PBE+D3(BJ) run on trigonal W₂SSe₃ (P3m1, no. 156), bismuth replacing sulfur (BiS), 1 in 4 (remark: doubtful: the moment doesn't fit the electron count, so bands are partly filled on this k-mesh) finished: total spin magnetic moment of the cell = 0.593 Bohr magnetons, max. atomic spin moment ms = 0.093 Bohr magnetons
TPSS run on rhombohedral InSbNi₂O₆ (R3, no. 146), neutral vacancy on the antimony sublattice (VSb), 40-atom cell (remark: not the ground state) finished: total spin magnetic moment of the cell = 11 Bohr magnetons, max. atomic spin moment ms = 1.536 Bohr magnetons
PBEsol run on rhombohedral TiVAl₂O₆ (R-3, no. 148), ruthenium replacing titanium (Ru_Ti), 1 in 4 finished: total spin magnetic moment of the cell = 10 Bohr magnetons, max. atomic spin moment ms = 2.114 Bohr magnetons
r²SCAN run on cubic CoGa₂O₄ (Fd-3m, no. 227), neutral lithium in an interstitial position (Liᵢ), 28-atom cell finished: total spin magnetic moment of the cell = 0.927 Bohr magnetons, max. atomic spin moment ms = 2.549 Bohr magnetons
PBE+U run on tetragonal Pb₂ZrTiO₆ (I4mm, no. 107), nitrogen replacing oxygen (NO) (site 1 of 3), 8.33% N finished: total spin magnetic moment of the cell = 1 Bohr magnetons, max. atomic spin moment ms = 0.606 Bohr magnetons
PBE+D3 run on trigonal Li₂BrI (P3m1, no. 156), neutral vacancy on the bromine sublattice (VBr), 36-atom cell finished: total spin magnetic moment of the cell = 1 Bohr magnetons, max. atomic spin moment ms = 0.313 Bohr magnetons
PBE+D3(BJ) run on WMoSe4 (P-6m2), neutral H interstitial, 24-atom cell (remark: doubtful) finished: total spin magnetic moment of the cell = 0.109 Bohr magnetons, max. atomic spin moment ms = 0.024 Bohr magnetons
PBE+D3(BJ) run on trigonal Ga₂Al₂Se₃S (P3m1, no. 156), phosphorus replacing selenium (PSe) (site 5 of 6), 1 in 18 (remark: doubtful) finished: total spin magnetic moment of the cell = 0.124 Bohr magnetons, max. atomic spin moment ms = 0.026 Bohr magnetons
PBEsol run on thortveitite (Sc₂Si₂O₇), antimony replacing silicon (SbSi), 1 in 6 finished: total spin magnetic moment of the cell = 1 Bohr magnetons, max. atomic spin moment ms = 0.171 Bohr magnetons
PBE+D3(BJ) run on Al2SeS (P-6m2), Sb substituting for Se, under -2.25% of biaxial strain in the (0001) plane, 1 in 8 (remark: doubtful: the moment doesn't fit the electron count, so bands are partly filled on this k-mesh) finished: total spin magnetic moment of the cell = 0.556 Bohr magnetons, max. atomic spin moment ms = 0.146 Bohr magnetons
PBEsol run on trigonal AlGa₃N₄ (P3m1, no. 156), neutral vacancy on the gallium sublattice (VGa) (site 2 of 3), 32-atom cell (remark: doubtful: the moment doesn't fit the electron count, so bands are partly filled on this k-mesh) finished: total spin magnetic moment of the cell = 2.757 Bohr magnetons, max. atomic spin moment ms = 0.467 Bohr magnetons
vdW-DF-cx run on monoclinic YScTa₂O₈ (P2, no. 3), neutral scandium-on-tantalum antisite defect (ScTa) (site 2 of 2), 24-atom cell finished: total spin magnetic moment of the cell = 2 Bohr magnetons, max. atomic spin moment ms = 0.449 Bohr magnetons
revPBE run on trigonal Al₂BAs₃ (P3m1, no. 156), neutral vacancy on the aluminum sublattice (VAl) (site 1 of 2), 24-atom cell (remark: doubtful) finished: total spin magnetic moment of the cell = 0.012 Bohr magnetons, max. atomic spin moment ms = 0.001 Bohr magnetons
PBEsol run on rhombohedral VTiCN (R3m, no. 160), iron replacing titanium (Fe_Ti), 1 in 7 (remark: doubtful) finished: total spin magnetic moment of the cell = 2.689 Bohr magnetons
PBE run on rhombohedral Sc₂GaAlO₆ (R3, no. 146), neutral vacancy on the scandium sublattice (VSc) (site 2 of 2), 40-atom cell finished: total spin magnetic moment of the cell = 3 Bohr magnetons, max. atomic spin moment ms = 0.423 Bohr magnetons
PBE run on 2H-CuGaO₂, manganese replacing copper (MnCu), 1 in 8 finished: total spin magnetic moment of the cell = 4.062 Bohr magnetons
PBE run on thortveitite-type Y₂Si₂O₇, bismuth replacing silicon (BiSi), 1 in 6 finished: total spin magnetic moment of the cell = 1 Bohr magnetons, max. atomic spin moment ms = 0.214 Bohr magnetons
PBE run on rhombohedral NaLiNb₂O₆ (R3, no. 146), neutral sodium-on-niobium antisite defect (NaNb) (site 2 of 2), 40-atom cell finished: total spin magnetic moment of the cell = 4 Bohr magnetons, max. atomic spin moment ms = 0.781 Bohr magnetons
PBE run on monoclinic GeSi₅N₈ (Pm, no. 6), neutral vacancy on the silicon sublattice (VSi) (site 4 of 5), 28-atom cell finished: total spin magnetic moment of the cell = 4 Bohr magnetons
r²SCAN+D3(BJ) run on In2TeSe (P63mc), Pb substituting for In (next to 1 In and 3 Te), 1 in 16 (remark: doubtful: the moment doesn't fit the electron count, so bands are partly filled on this k-mesh) finished: total spin magnetic moment of the cell = 0.770 Bohr magnetons, max. atomic spin moment ms = 0.118 Bohr magnetons
PW91 run on InGaP2 (P3m1), Cd substituting for Ga (site 3 of 3), 11.1% Cd (remark: doubtful) finished: total spin magnetic moment of the cell = 0.000 Bohr magnetons, max. atomic spin moment ms = 0.000 Bohr magnetons
PBEsol run on monoclinic Mg₂CdZn₂O₅ (Cm, no. 8), neutral vacancy on the magnesium sublattice (VMg) (site 2 of 2), 30-atom cell finished: total spin magnetic moment of the cell = 2 Bohr magnetons, max. atomic spin moment ms = 0.262 Bohr magnetons
PBEsol run on tetragonal Ca₃BN₃ (P4/mmm, no. 123), silicon replacing nitrogen (SiN) (next to 1 B), 1 in 12 (remark: doubtful) finished: total spin magnetic moment of the cell = 0.249 Bohr magnetons, max. atomic spin moment ms = 0.018 Bohr magnetons
PBEsol run on trigonal Zn₆S₂Se₃Te (P3m1, no. 156), arsenic replacing selenium (AsSe) (site 1 of 3), 1 in 9 (remark: doubtful) finished: total spin magnetic moment of the cell = 0.227 Bohr magnetons, max. atomic spin moment ms = 0.044 Bohr magnetons
PBE run on trigonal Hg₃STe₂ (P3m1, no. 156), vanadium replacing mercury (next to 4 Te), 1 in 12 (remark: doubtful: the moment doesn't fit the electron count, so bands are partly filled on this k-mesh) finished: total spin magnetic moment of the cell = 2.692 Bohr magnetons, max. atomic spin moment ms = 2.075 Bohr magnetons
PBEsol run on monoclinic ZrSnGeSiO₈ (Pm, no. 6), nitrogen replacing oxygen (NO) (next to 2 Ge and 1 Sn), 12.5% N finished: total spin magnetic moment of the cell = 1 Bohr magnetons, max. atomic spin moment ms = 0.625 Bohr magnetons
revPBE run on SnSi2O6 (C2), N substituting for O (site 2 of 3), 1 in 24 finished: total spin magnetic moment of the cell = 1 Bohr magnetons, max. atomic spin moment ms = 0.651 Bohr magnetons
WC run on tetragonal ZrO₂, scandium replacing zirconium (ScZr), 1 in 8 (remark: doubtful) finished: total spin magnetic moment of the cell = 0.310 Bohr magnetons, max. atomic spin moment ms = 0.026 Bohr magnetons
PBE run on tetragonal Li₂SrGeS₄ (I-42m, no. 121), chlorine replacing sulfur (ClS), under +0.8% of biaxial strain in the (001) plane, 25% Cl finished: total spin magnetic moment of the cell = 0.982 Bohr magnetons, max. atomic spin moment ms = 0.249 Bohr magnetons
PBE+D3(BJ) run on hexagonal WMo₃S₆Se₂ (P-6m2, no. 187), neutral sulfur-on-molybdenum antisite defect (SMo) (site 2 of 2), 36-atom cell finished: total spin magnetic moment of the cell = 0.082 Bohr magnetons, max. atomic spin moment ms = 0.031 Bohr magnetons
r²SCAN run on ZnIn2Se4 (I-4), Sn substituting for In (site 2 of 2), under -1% of biaxial strain in the (001) plane, 1 in 10 (remark: doubtful: the moment doesn't fit the electron count, so bands are partly filled on this k-mesh) finished: total spin magnetic moment of the cell = 0.750 Bohr magnetons, max. atomic spin moment ms = 0.113 Bohr magnetons
PBE run on rhombohedral GaAl₃O₆ (R3, no. 146), silicon replacing aluminum (SiAl) (site 1 of 3), 16.7% Si (remark: doubtful) finished: total spin magnetic moment of the cell = 0.440 Bohr magnetons, max. atomic spin moment ms = 0.200 Bohr magnetons